Computed values

Within BEEF-vdW, a neutral O vacancy in La4Sn2O in P2_1/m, monoclinic (28-atom supercell) is found to have an electronic DOS in a window of about ±0.4 eV centered on the Fermi energy of 0.950 states/eV per atom.
Ti substituting for W in WB2 in R-3m (12.5% Ti) was studied in HSE06, where its electronic DOS in a window of about ±0.4 eV centered on the Fermi energy equals 0.220 states/eV per atom.
Within HSE06, the neutral H interstitial in YPdAl5 in P4/mmm, tetragonal (28-atom supercell) is found to have an electronic DOS in a window of about ±0.4 eV centered on the Fermi energy of 0.234 states/eV per atom.
Within HSE06, Li2ZrCoCu2Al3 in Amm2, orthorhombic is found to have an electronic DOS in a window of about ±0.4 eV centered on the Fermi energy of 0.405 states/eV per atom.
Si replacing C in Ta3AlC2 MAX phase (1 out of 16) was studied in r2SCAN+SOC, where its electronic DOS in a window of about ±0.4 eV centered on the Fermi energy equals 0.200 states/eV per atom.
Ni replacing Pt (11-fold site) in beta-Pt2Si (doped with 8.33% nickel) was studied in optB88-vdW, where its electronic DOS in a window of about ±0.4 eV centered on the Fermi energy equals 0.221 states/eV per atom.
A neutral Al vacancy in Zn3Ga3Al in R-3, rhombohedral (28-atom supercell) was studied in optPBE-vdW, where its electronic DOS in a window of about ±0.4 eV centered on the Fermi energy equals 0.322 states/eV per atom.
ordered Zr0.5Ti0.5Se2 in P2/m, monoclinic was studied in r2SCAN+D3(BJ), where its electronic DOS in a window of about ±0.4 eV centered on the Fermi energy equals 0.178 states/eV per atom.
Within SG4, Cd replacing Nb in rock-salt NbC (1 out of 16) is found to have an electronic DOS in a window of about ±0.4 eV centered on the Fermi energy of 0.366 states/eV per atom.
Within TM, Mn2Fe5Ni7 in P4/mmm is found to have an electronic DOS in a window of about ±0.4 eV centered on the Fermi energy of 0.892 states/eV per atom, a DOS spin polarization near E_F of 3.56 % and a max. atomic spin moment m_s of 2.602 μB.
Within MS-B86bl, CrSi2-type TaGe2 is found to have an electronic DOS in a window of about ±0.4 eV centered on the Fermi energy of 0.319 states/eV per atom.
A neutral Mg vacancy in Mg2WRh3 in P4/mmm, tetragonal (24-atom supercell) was studied in r2SCAN, where its electronic DOS in a window of about ±0.4 eV centered on the Fermi energy equals 0.672 states/eV per atom.
Within OFR2, CuMoO4-III (remark: not the ground state) is found to have an electronic DOS in a window of about ±0.4 eV centered on the Fermi energy of 0.127 states/eV per atom, a DOS spin polarization near E_F of -4.61 % and a max. atomic spin moment m_s of 0.605 μB.
Within PBEsol, BaMg2AuSi in Fmm2, orthorhombic is found to have an electronic DOS in a window of about ±0.4 eV centered on the Fermi energy of 0.424 states/eV per atom.
Within r2SCAN, Ti2NbMn3 in P4/mmm, tetragonal (remark: doubtful) is found to have an electronic DOS in a window of about ±0.4 eV centered on the Fermi energy of 0.689 states/eV per atom, a DOS spin polarization near E_F of -49.14 % and a max. atomic spin moment m_s of 2.907 μB.
Within r2SCAN, a neutral Zn vacancy (site 3 of 3) in ordered Mg0.25Zn0.75Cu in P4/mmm, tetragonal (32-atom supercell) is found to have an electronic DOS in a window of about ±0.4 eV centered on the Fermi energy of 0.257 states/eV per atom.
B replacing C (site 2 of 3) in Ti3VAl2C2 in P-3m1, trigonal (doped with 8.33% boron) was studied in BEEF-vdW, where its electronic DOS in a window of about ±0.4 eV centered on the Fermi energy equals 0.467 states/eV per atom.
W replacing Mo (site 2 of 6) in Nb2Mo6C3N5 in P3m1, trigonal (doped with 5.56% tungsten) was studied in LDA, where its electronic DOS in a window of about ±0.4 eV centered on the Fermi energy equals 0.341 states/eV per atom.
Neutral antisite Te on the Sn sublattice in SnGeTe3 in P-31m, trigonal (30-atom supercell) was studied in r2SCAN+rVV10, where its electronic DOS in a window of about ±0.4 eV centered on the Fermi energy equals 0.278 states/eV per atom.
Within r2SCAN, Co replacing Au in NbAu2 in P6/mmm, hexagonal (1 out of 18) is found to have an electronic DOS in a window of about ±0.4 eV centered on the Fermi energy of 0.375 states/eV per atom.
Within r2SCAN, TaNb4TiC3 in Cm is found to have an electronic DOS in a window of about ±0.4 eV centered on the Fermi energy of 0.380 states/eV per atom.
Within r2SCAN-L, Nb replacing Sc in Sc2C in P-3m1, trigonal (1 out of 18) is found to have an electronic DOS in a window of about ±0.4 eV centered on the Fermi energy of 0.829 states/eV per atom.
Cu replacing Ni in Ru3Ni in P-6m2, hexagonal (1 out of 9) was studied in r2SCAN+rVV10, where its electronic DOS in a window of about ±0.4 eV centered on the Fermi energy equals 0.939 states/eV per atom.
Co2RhPd12 in C2/m, monoclinic was studied in PBEsol (remark: doubtful: it relaxed to a cell whose proportions differ from the given one's by over 8%), where its electronic DOS in a window of about ±0.4 eV centered on the Fermi energy equals 1.396 states/eV per atom, its DOS spin polarization near E_F equals -20.76 %, its max. atomic spin moment m_s equals 2.115 μB and its E_mix (ref. RhPd4 and CoPd4, both R-3m) equals 1.470 meV atom⁻¹.